Computed values

1. cubic TaCoCu4 (F-43m): DFT (PBEsol) K_0 209 GPa
2. rhombohedral TlSbF6 (R-3): DFT (PBEsol) K_0 16 GPa
3. CaSnO3 (R-3): DFT (PBEsol) K_0 132 GPa; vs lab value: CaSnO3 (GdFeO3-type perovskite, Pnma): bulk modulus = 163 GPa (isothermal, from high-pressure compression)
4. tetragonal Al5PAs2Sb2 (I-4m2), at the lattice parameters of Ga5PAs2Sb2: DFT (PBEsol) K_0 71 GPa